Simulation summary

1. clean (110) surface of tungsten, surface W atom (bonded to 10 W, and to W of the adsorbate; level with the adsorbate-free surface's top heavy atom) beside the adsorbed product of the step WF5* → WF4* + F* (earlier: WF6 dissociates at its bond to F), θ = 0.88 nm⁻²: r2SCAN+rVV10 (remark: the product may have lower forms) shortest bond length W-W 2.66 Å, longest bond length W-W 3.27 Å, bond length W-W (to the adsorbate) 2.51 Å